We ran DFT (LDA) on the TlPb (11-20) surface [R-3m] (6.9 Å thick) and found that its density of states within about 0.2 eV of the Fermi level is 0.542 states/eV per atom. We ran LAK on BaSrHf6O12 [R3m] and found that its calculated band gap is 0.00 eV. We ran PET-OMat-S (machine-learned potential) on a neutral Nb-on-Pt antisite (Nb_Pt) in A15 Nb3Pt [Pm-3n] (32-atom host supercell, Pt-rich regime) and found that its formation energy is 2.56 eV. We ran MACE-MPA-0 (machine-learned potential) on the Sc2GaN3 (0 0 1) surface [I4/mmm] (6.6 Å thick) and found that its surface energy is 1.10 J/m2. When the ordered Hf0.5Zr0.5O2 (0 1 0) surface [P2_1/m] (7.1 Å thick) is calculated with DFT-PBE, the ionization potential is 5.78 eV. When Mg2Cd3HgTe6 [C2] is calculated with DFT-PBEsol, the volume is 34.0 Å³/atom. We ran DFT-PBEsol on a thin film exposing the (0001) face of AuAg3 (≈9 Å thick, Ag → Pd substitution at the outermost Ag sites) (remark: doubtful) and found that its density of states within about 0.2 eV of the Fermi level is 0.437 states/eV per atom. When the Cd3HgSeTe3 (11-20) surface [R3m] (4.5 Å thick) is calculated with DFT-PBEsol, the calculated band gap is 1.73 eV. We ran DFT-r2SCAN on RhNiAs [P4/nmm] and found that its density of states within about 0.4 eV of the Fermi level is 0.228 states/eV per atom. We ran DFT-PBEsol on a neutral vacancy on the Y sublattice (V_Y) in yttrium nitride [P6_3/mmc] (48-atom host supercell, N-rich regime) (remark: doubtful) and found that its formation energy is 5.60 eV. We ran PBE+D3(BJ) on a sheet of ScSbSe2Te [R3m] (2 layers) (remark: doubtful) and found that its work function is 3.83 eV. We ran DFT (LDA) on the Tl2WCl6 (1 1 1) surface [Fm-3m] (5.8 Å thick) (remark: doubtful: it includes the strain energy of another functional's geometry) and found that its surface energy is 0.13 J/m2. We ran DFT-PBEsol on the In2GaAlP4 (11-20) surface [P3m1] (8.1 Å thick) and found that its calculated smallest direct gap is 1.804 eV. When CoNiGeSi [Pmn21] is calculated with DFT-PBE, the volume is 12.7 Å³/atom. We ran Stillinger-Weber (force field) on Zn3Cd2S4Se [Cm] and found that its shear modulus (Hill average) is 34.36 GPa, its Young's modulus (Hill average) is 88.99 GPa, its highest zone-centre vibration of the computed cell is 450.7 cm⁻¹, its energy of mixing from Cd5S4Se and Zn5S4Se in the Imm2 structure is 15.75 meV/atom, its Poisson's ratio (Hill average) is 0.295 and its longitudinal speed of sound in a polycrystal is 5.034 km/s. We ran PBE+D3(BJ) on a 2D sheet of ordered In0.5Ga0.5Se [P6_3mc] (1 layer thick) (remark: doubtful) and found that its hole mass (harmonic mean over directions) is 3.410 m_e.